{"formula": "monoclinic ordered Sn0.25Ge0.75Te", "sg": "C2/m", "case": "uniaxial strain ε = -2.4% along [100]", "xc": "r²SCAN", "V/N [Å^3/atom]": 27.7}